Calculated properties

Compound	Space group	Theory	Computed Eg [eV]
CoNi	R3̄m	r2SCAN+rVV10	0.00